Calculated properties

According to PET-OMAD-S (machine-learned potential), MgBeZn2Se4 [R3m, #160] has a bulk modulus of 60 GPa. At the PBEsol level, Ba2Cr2OSe2F2 [I4/mmm, #139] (remark: not the ground state) shows a bulk modulus of 63 GPa. At the PBEsol level, HfRhBi [F-43m, #216] shows a bulk modulus of 141 GPa. At the PBEsol level, Ni4GaAlSn2 [Pmmm] shows a bulk modulus of 148 GPa. According to PBEsol, AlIn3PAsSb2 [Cm, #8] has a bulk modulus of 52 GPa. According to PBEsol, HfV2C3 [P-3m1, #164] has a bulk modulus of 293 GPa. According to HSE06+D3(BJ), TiMoS4 [R3m, #160] has a bulk modulus of 64 GPa. According to HSE06+D3(BJ), AlGa3O4F4 [P3m1, #156] has a bulk modulus of 175 GPa. At the PBEsol level, VZn3Cu2 [P4/mmm, #123] shows a bulk modulus of 146 GPa. At the PBEsol level, V6RuMo [Amm2, #38] shows a bulk modulus of 231 GPa. According to PBEsol, Al7P2As2Sb3 [I-4m2, #119] has a bulk modulus of 66 GPa. At the PBEsol level, Ag2HgGeSe4 [I-42m, #121] shows a bulk modulus of 56 GPa. According to HSE06, MgIrZn2 [P4/mmm, #123] has a bulk modulus of 125 GPa. At the HSE06 level, Hf3Ni [P4/mmm] shows a bulk modulus of 120 GPa. According to HSE06, MgTiZnGa [Pmmm, #47] has a bulk modulus of 92 GPa. At the HSE06 level, Ta2AuZn [P4/mmm, #123] shows a bulk modulus of 182 GPa.